Q: What does DFT-PBEsol give for Au substituting for Sc in wolframite-type ScNbO4 (P2/c) (1 in 4) (remark: doubtful: the cell isn't fully relaxed)?
A: The net spin magnetisation per cell is 1.999 μB and the largest on-site spin moment is 0.835 μB.

Task: estimate the SOGGA11 result for Nb substituting for Sn in Sr2SnF8 (C2/m) (1 in 4).
Answer: net spin magnetisation per cell 1 μB and largest on-site spin moment 0.792 μB

Task: estimate the DFT-PBEsol result for the Hf(Al) defect in inverse Heusler AlCoMn₂ (1-in-8 replacement) (remark: doubtful: the moment doesn't fit the electron count, so bands are partly filled on this k-mesh).
Answer: net spin magnetisation per cell 16.85 μB and largest on-site spin moment 2.506 μB

Q: What does DFT-PBEsol give for the Se(Ni) defect in BaNiO₃ (barium nickelate) (P6₃mc, #186) (1-in-6 replacement)?
A: The net spin magnetisation per cell is 2 μB and the largest on-site spin moment is 1.421 μB.

Q: What does PBEsol+SOC give for the Pt(Pd) defect in PdU₂S₄ (Fdd2, #43) (1-in-4 replacement) (remark: doubtful: the moment doesn't fit the electron count, so bands are partly filled on this k-mesh)?
A: The net spin magnetisation per cell is 13.31 μB, the largest on-site spin moment is 1.624 μB and the magnitude of the largest atomic orbital magnetic moment is 2.089 μB.

Task: estimate the DFT-r2SCAN result for the Bi(Te) defect (next to 3 Cd and 1 Mg) in HgCd₃MgTe₅ (R3m, #160) (1-in-20 replacement) (remark: doubtful: the moment doesn't fit the electron count, so bands are partly filled on this k-mesh).
Answer: net spin magnetisation per cell 0.778 μB and largest on-site spin moment 0.232 μB

Q: What does optPBE-vdW give for As substituting for O (1-fold site) in a sheet of ZrW2O8 (1 in 24)?
A: The net spin magnetisation per cell is 1 μB and the largest on-site spin moment is 0.338 μB.

Task: estimate the DFT-PBEsol result for the Se(S)⁰ defect (site 1 of 2) in Ga₂MnS₂Se₂ (P1, #1) (35-atom simulation cell).
Answer: net spin magnetisation per cell 25 μB and largest on-site spin moment 4.100 μB

Q: What does mBEEF give for the Lu(Ag) defect in chalcopyrite silver aluminum telluride (1-in-10 replacement) (remark: doubtful)?
A: The net spin magnetisation per cell is 1.75 μB and the largest on-site spin moment is 0.426 μB.

Q: What does DFT-PBEsol give for the Sn(Pb) defect in PbNiF₆ (R3̄, #148) (1-in-4 replacement)?
A: The net spin magnetisation per cell is 8 μB and the largest on-site spin moment is 1.654 μB.

Q: What does WC give for the Ti(Nb) defect in Nb₂Cs₅S₄Cl₉ (Immm, #71) (1-in-4 replacement)?
A: The net spin magnetisation per cell is 1 μB and the largest on-site spin moment is 0.443 μB.

Task: estimate the DFT-PBEsol result for the Vac(Sr)⁰ defect (23-fold site) in VSr₃Si₂O₈ (P3̄m1, #164) (42-atom simulation cell).
Answer: net spin magnetisation per cell 7 μB

Task: estimate the DFT-HSE06 result for the Zr(Cu) defect in delafossite copper gallium oxide (x_Zr = 25%).
Answer: net spin magnetisation per cell 1.074 μB

Q: What does DFT-r2SCAN give for the P(Se) defect in La₂Se₃ (lanthanum(III) selenide) (R3̄c, #167) (x_P = 8.33%)?
A: The net spin magnetisation per cell is 1 μB and the largest on-site spin moment is 0.325 μB.

Task: estimate the N12 result for the Sn(Al) defect (site 1 of 3) in Al₃In₅As₈ (R3m, #160) (1-in-9 replacement) (remark: doubtful).
Answer: net spin magnetisation per cell 0.372 μB and largest on-site spin moment 0.053 μB

Task: estimate the rev-vdW-DF2 result for Sc substituting for Nb in LiNbO2 (P63/mmc) (1 in 8) (remark: doubtful).
Answer: net spin magnetisation per cell 0.123 μB and largest on-site spin moment 0.023 μB

Task: estimate the DFT-r2SCAN result for Cu substituting for Mg in MgLa2MnO6 (R-3) (1 in 4).
Answer: net spin magnetisation per cell 13 μB and largest on-site spin moment 2.599 μB

Task: estimate the DFT-PBEsol result for the Re(Ir) defect in IrO₂ (iridium oxide) (P4₂/mnm, #136) (1-in-8 replacement) (remark: doubtful).
Answer: net spin magnetisation per cell 0.336 μB

Task: estimate the OFR2 result for the Fe(Cu) defect in chalcopyrite CuBSe₂ (I4̄2d, #122) (1-in-8 replacement).
Answer: net spin magnetisation per cell 3 μB and largest on-site spin moment 2.603 μB

Q: What does DFT-r2SCAN give for the Y(Sn) defect in scrutinyite-type tin dioxide (1-in-8 replacement)?
A: The net spin magnetisation per cell is 1 μB and the largest on-site spin moment is 0.184 μB.

Task: estimate the DFT-r2SCAN result for the As(Te) defect (site 2 of 2) in SrBaTe₂ (R3m, #160) (1-in-14 replacement).
Answer: net spin magnetisation per cell 1 μB

Task: estimate the r²SCAN+rVV10 result for the Rh(Ta) defect in orthorhombic lanthanum tantalate (x_Rh = 12.5%).
Answer: net spin magnetisation per cell 2 μB and largest on-site spin moment 0.933 μB

Task: estimate the DFT (LDA) result for the V(Sn)⁰ defect in berndtite (tin disulfide) (P3̄m1, #164) (27-atom simulation cell) (remark: doubtful: the moment doesn't fit the electron count, so bands are partly filled on this k-mesh).
Answer: net spin magnetisation per cell 3.782 μB and largest on-site spin moment 0.590 μB

Task: estimate the optB86b-vdW result for the Hg(Ga) defect (site 3 of 4) in Al₃Ga₄N₅P₂ (Cm, #8) (1-in-8 replacement) (remark: doubtful).
Answer: net spin magnetisation per cell 0.001 μB and largest on-site spin moment 0.000 μB

Q: What does r²SCAN+rVV10 give for Al substituting for Sn in Sr2CaSnTe4 (P2/m) (1 in 4)?
A: The net spin magnetisation per cell is 1 μB and the largest on-site spin moment is 0.402 μB.

Task: estimate the TASK result for the V(O)⁰ defect (site 2 of 3) in KTaO₃ (KTO) (Cmmm, #65) (40-atom simulation cell) (remark: doubtful: the moment doesn't fit the electron count, so bands are partly filled on this k-mesh).
Answer: net spin magnetisation per cell 1.346 μB and largest on-site spin moment 0.210 μB

Task: estimate the r²SCAN+rVV10 result for the Fe(Ta)⁰ defect in AlFeRuTa (F4̄3m, #216) (32-atom simulation cell) (remark: doubtful: the moment doesn't fit the electron count, so bands are partly filled on this k-mesh).
Answer: net spin magnetisation per cell 3.222 μB and largest on-site spin moment 3.018 μB

Task: estimate the DFT-r2SCAN result for the P(Se) defect (site 2 of 3) in Ba₆SSe₅ (C2/m, #12) (1-in-15 replacement).
Answer: net spin magnetisation per cell 1 μB and largest on-site spin moment 0.713 μB

Q: What does HSE12 give for the S(O) defect (next to 1 Cr) in In₂CrSbO₈ (Cmmm, #65) (1-in-16 replacement)?
A: The net spin magnetisation per cell is 2 μB and the largest on-site spin moment is 2.021 μB.

Task: estimate the DFT-r2SCAN result for the Liᵢ⁰ defect in NbCoSr₂O₆ (Fm3̄m, #225) (40-atom simulation cell).
Answer: net spin magnetisation per cell 15 μB and largest on-site spin moment 3.013 μB

Q: What does DFT-HSE06 give for In substituting for Zr in ZrO2 (Pca21) (1 in 8)?
A: The net spin magnetisation per cell is 1 μB.

Q: What does DFT-r2SCAN give for Sr substituting for Cs in Cs2PtF6 (P-3m1) (25% Sr)?
A: The net spin magnetisation per cell is 1 μB and the largest on-site spin moment is 0.697 μB.